First-principles data

Task: estimate the r²SCAN result for orthorhombic Ca7ZrN6 [Ibam].
Answer: electron effective mass along the c axis 0.43 m0, a-axis electron effective mass 0.44 m0 and electron effective mass along [010] 0.50 m0

Task: estimate the r2SCAN+U+rVV10 result for monoclinic MnSnF4 [C2].
Answer: electron effective mass along [010] 0.77 m0, electron effective mass me* at 2° from c 1.1 m0 and CB effective mass me* at 2° from the a* direction 4.8 m0

Q: What does r2SCAN+U give for monoclinic SrCo2(PO4)2·2H2O [C2/m]?
A: The electron effective mass along the c axis is 44 m0.

Q: What does r2SCAN+U give for hexagonal TlCoCl3 [P63/mmc]?
A: The in-plane electron effective mass m*ab is 28 m0.

Q: What does r²SCAN give for triclinic Eu2SiO4(CO3) [P-1]?
A: The conduction-band effective mass at 15° from the a axis is 19 m0 and the effective electron mass along a direction 9° from [010] is 42 m0.

Task: estimate the r2SCAN+rVV10 result for rhombohedral Zr6CI12 [R-3].
Answer: in-plane electron effective mass m*ab 1.6 m0 and electron effective mass along the c axis 2.7 m0

Q: What does r2SCAN+rVV10 give for C17H14AgClN2O5 [P21/m]?
A: The conduction-band effective mass at 27° from the a axis is 0.39 m0 and the me* at 11° from [101] is 3.4 m0.

Task: estimate the r2SCAN+rVV10 result for triclinic TcHICl6 [P1].
Answer: me* at 18° from [1−11] 11 m0 and me* at 6° from [110] 28 m0

Q: What does r2SCAN+rVV10 give for VS2Br2 [C2/m]?
A: The effective mass of electrons in the [10−1] direction is 3.1 m0, the me* at 4° from [101] is 7.4 m0 and the electron effective mass along [010] is 8.6 m0.

Q: What does r2SCAN+U give for monoclinic FeP2O6 [C2/c]?
A: The CB effective mass me* at 22° from the a* direction is 18 m0.

Q: What does r2SCAN+rVV10 give for C22H40N14S4 [P-1]?
A: The conduction-band effective mass at 5° from the a axis is 6.1 m0 and the electron effective mass at 5° from the normal to the ab plane is 26 m0.

Task: estimate the r2SCAN+rVV10 result for α-GeSe.
Answer: a-axis electron effective mass 0.099 m0, electron effective mass along [010] 1.2 m0 and electron effective mass along the c axis 1.3 m0

Task: estimate the r2SCAN+rVV10 result for monoclinic ordered Ta0.5Nb0.5S2 [Pm].
Answer: electron effective mass along [010] 1.1 m0, conduction-band effective mass at 8° from the a axis 2.5 m0 and electron effective mass at 8° from the normal to the ab plane 8.1 m0

Task: estimate the r2SCAN+U result for monoclinic CoMnO3 [C2/m].
Answer: electron effective mass along [010] 1.5 m0, conduction-band effective mass at 3° from the a axis 1.9 m0 and electron effective mass at 3° from the normal to the ab plane 3.4 m0

Task: estimate the r2SCAN+rVV10 result for C9H10HoNO9 [P-1].
Answer: electron effective mass me* at 12° from c 10 m0, effective electron mass at 14° to the b* axis 28 m0 and conduction-band effective mass at 14° from the a axis 33 m0

Q: What does r²SCAN give for orthorhombic Y2Zr2S7 [Imm2]?
A: The a-axis electron effective mass is 0.37 m0, the electron effective mass along the c axis is 1.1 m0 and the electron effective mass along [010] is 1.6 m0.

Q: What does r2SCAN+rVV10 give for trigonal Cs2CeHoSe4 [P-3m1]?
A: The in-plane electron effective mass m*ab is 0.79 m0 and the electron effective mass along the c axis is 0.74 m0.

Q: What does r²SCAN give for monoclinic La2YRhO6 [P21/c]?
A: The electron effective mass at 3° from the normal to the ab plane is 0.69 m0 and the conduction-band effective mass normal to that direction is 2.0 m0.

Q: What does r2SCAN+rVV10 give for monoclinic CaSeO3 [P21/c]?
A: The me* at 22° from [101] is 1.8 m0, the electron effective mass along [010] is 2.1 m0 and the me* at 6° from [10−1] is 3.7 m0.

Q: What does r2SCAN+rVV10 give for K2BiInS4 [P2/m]?
A: The electron effective mass along [010] is 0.26 m0, the conduction-band effective mass at 4° from the a axis is 0.34 m0 and the electron effective mass at 4° from the normal to the ab plane is 0.40 m0.

Q: What does r²SCAN give for monoclinic La2NSeF [C2/m]?
A: The conduction-band effective mass at 18° from the a axis is 6.6 m0 and the conduction-band effective mass normal to that direction is 1.1 m0.

Task: estimate the r2SCAN+rVV10 result for monoclinic RbLiPaS3 [P21/m].
Answer: electron effective mass along [010] 6.0 m0 and CB effective mass me* at 3° from the a* direction 31 m0

Task: estimate the r²SCAN result for Ta3O7F [Cmmm].
Answer: electron effective mass along the c axis 0.41 m0, electron effective mass along [010] 0.74 m0 and a-axis electron effective mass 0.96 m0

Q: What does r2SCAN+rVV10 give for orthorhombic KAuSe5 [Ibam]?
A: The electron effective mass along [010] is 0.20 m0, the a-axis electron effective mass is 2.7 m0 and the electron effective mass along the c axis is 33 m0.

Q: What does r2SCAN+rVV10 give for monoclinic SrGeSe3 [C2/m]?
A: The CB effective mass me* at 17° from the a* direction is 0.23 m0, the electron effective mass along [010] is 0.36 m0 and the electron effective mass me* at 17° from c is 0.61 m0.

Task: estimate the r2SCAN+U result for monoclinic K2Co(SeO3)2 [C2/m].
Answer: electron effective mass along [010] 46 m0

Q: What does r2SCAN+rVV10 give for rhombohedral Na2TeBr6 [R-3]?
A: The in-plane electron effective mass m*ab is 3.1 m0 and the electron effective mass along the c axis is 1.1 m0.

Task: estimate the r²SCAN result for Ca2Pb [Pnma].
Answer: electron effective mass along [010] 0.16 m0, electron effective mass along the c axis 0.55 m0 and a-axis electron effective mass 0.72 m0

Q: What does r²SCAN give for orthorhombic K3La(BO3)2 [Pnnm]?
A: The a-axis electron effective mass is 0.44 m0, the electron effective mass along [010] is 0.67 m0 and the electron effective mass along the c axis is 0.67 m0.

Task: estimate the r2SCAN+rVV10 result for rhombohedral Ba3AgUS6 [R-3c].
Answer: in-plane electron effective mass m*ab 2.9 m0 and electron effective mass along the c axis 2.6 m0

Q: What does r²SCAN give for monoclinic NaAl2O2(PO4) [C2/c]?
A: The electron effective mass at 5° from the normal to the ab plane is 0.46 m0, the electron effective mass along [010] is 0.48 m0 and the conduction-band effective mass at 5° from the a axis is 0.52 m0.

Task: estimate the r²SCAN result for Ba2In2O5 [Pmm2].
Answer: electron effective mass along [010] 0.25 m0, a-axis electron effective mass 0.25 m0 and electron effective mass along the c axis 0.30 m0